Computed values

Crystal  Space group  Case  Theory  Remark  Result
Bi₂Sn₂Au₃ (110)  C2/m  8.1 Å film  BEEF-vdW  doubtful  near-Fermi-level density of states (DOS, window half-width ≈ 0.2 eV) 0.426 states/eV per atom
Bi₄ZnMgSr₂  I4̄m2  -  HSE06  doubtful: the gap is so narrow that the bands may be crossed or inverted  computed E_gap 0.1 eV
Co₂RuHfB  P2/m  substitutional iridium impurity at the ruthenium site (IrRu), 1 in 6  MACE-MPA-0 (machine-learned potential)  -  ΔE_sub -0.3 eV
In₄PdSr  P2₁/m  substitutional silver impurity at the palladium site (AgPd), 1 in 4  HSE12  -  near-Fermi-level density of states (DOS, window half-width ≈ 0.4 eV) 0.299 states/eV per atom
PtHfSi₂  Pmn2₁  -  PBEsol  -  near-Fermi-level density of states (DOS, window half-width ≈ 0.2 eV) 0.281 states/eV per atom
Mn₂TaS₆  -  2D form  AM05  -  near-Fermi-level density of states (DOS, window half-width ≈ 0.4 eV) 0.409 states/eV per atom; spin polarization near EF -47.99 %; maximum site-projected spin moment 2.356 μ_B
Ni₃Sb  Pm3̄n  -  PBEsol  doubtful: the average over energy may be far from the value at the Fermi level itself, and can even change the other way  near-Fermi-level density of states (DOS, window half-width ≈ 0.4 eV) 1.157 states/eV per atom
BiY₂O₂  I4/mmm  substitutional zirconium impurity at the yttrium site (ZrY), 1 in 10  HSE06  -  near-Fermi-level density of states (DOS, window half-width ≈ 0.4 eV) 0.109 states/eV per atom
NbZr₂LaO₈  C2  neutral zirconium vacancy (VZr) (8-fold site), 24-atom cell, from the pure elements  r2SCAN  -  defect formation energy 14.7 eV
V₆TeSe  Pm3̄  -  PET-OMat-S (machine-learned potential)  -  enthalpy of formation -0.2 eV/atom
beta-molybdenum diboride  R3̄m  substitutional rhenium impurity at the molybdenum site (ReMo), 1 in 8  r2SCAN  -  length of lattice vector a 3.011 Å; length of lattice vector c 20.80 Å; ⟨dNN⟩ (dopant site, 10-fold coordination) 2.332 Å; change in average atomic volume -0.462 %
Ag₂Y₃La  P4/mmm  -  MACE-MPA-0 (machine-learned potential)  -  mean atomic volume 28 Å3/atom